compound	symmetry	case	functional	outward shift δz of outer Y atoms with respect to mid-slab [Å]
(20-1)-oriented Y$_{2}$IrSi$_{2}$ surface	C2/m	Y-terminated, with YSi beneath	r2SCAN	-0.03